First-principles data

K3Ag3Sb2 [R-3m, #166] by DFT-HSE06 → a-axis length 6.239 Å, unit-cell edge length c 22.85 Å, calculated density 4.428 g/cc, mean NN distance 3.088 Å, average bond length from Sb to its 3 closest atoms 2.721 Å
Sr2LaFe3O9 [P-3m1, #164] by BEEF-vdW → formation energy from the elements -2.2 eV atom⁻¹
Zr6Ga2Al, film, in (10-10) orientation,, approximately 13 Å thick, indexed in the ordered unit cell, with In on the outermost Ga sites by WC → density of states within about 0.2 eV of the Fermi energy 1.318 states/eV per atom
LaRhSn2 [R-3m, #166], point defect Pd_Rh, 1-in-8 replacement by DFT-r2SCAN → energy of substitution -0.2 eV
MgZnSiO4 [Imma] by AM05 (remark: doubtful) → hole effective mass (harmonic mean over directions) 2.232 m₀
VSn2NbS8 [P2/m, #10], point defect Te_S (site 2 of 4), 1-in-16 replacement by r2SCAN+D3(BJ) → a-axis length 6.205 Å, unit-cell parameter b 3.555 Å, unit-cell edge length c 11.88 Å, mean distance between the dopant and its 3 nearest neighbours 2.826 Å, ΔV/V (per-atom volumes) 3.571 %
Hf2InN [R3m, #160] by DFT-PBEsol (remark: without LO-TO splitting) → highest phonon wavenumber at q = 0 (without LO–TO splitting) 534 cm^-1
Sr3Rh8B6 [Fmmm, #69], neutral point defect V_Rh (site 3 of 3), 34-atom simulation cell, with respect to the elemental phases by r2SCAN+SOC (remark: doubtful: it includes the strain energy of another functional's geometry) → formation energy 2.8 eV
InSnBr3 [R-3, #148], (0001) surface plane, film thickness 14.2 Å by DFT-HSE06 → VBM depth below vacuum 5.4 eV
2H-MoS2 [P63/mmc] by rVV10 → calculated maximum bandgap in the neighbourhood of the Fermi energy 0.825 eV, calculated energy of the lowest unoccupied state relative to the highest occupied state 0.825 eV
K2SeSO8 [P1, #1] by vdW-DF-cx → electron band mass 2.28 m₀
Ta2Nb2CrN5 [I4mm] by r2SCAN+rVV10 (remark: not the ground state; doubtful: it includes the strain energy of another functional's geometry) → formation energy from the elements -1.1 eV atom⁻¹
Sr2SnO4 [Cmce], (110) surface, 13.0 Å film by r2SCAN+D3(BJ) → VBM depth below vacuum 5.5 eV
MnFeSi [P-62m, #189] by DFT-r2SCAN → cell volume per atom 12 Å3/atom
LaAl3O6 [C2/c], (001) surface, 10.9 Å film by DFT-r2SCAN → VBM depth below vacuum 6.1 eV
FeCuAl [P4/nmm, #129], (100) surface plane, film thickness 4.4 Å by DFT-PBEsol → density of states within about 0.2 eV of the Fermi energy 0.788 states/eV per atom, spin polarisation near the Fermi level -35.03 %, max. atomic spin moment m_s 2.705 μB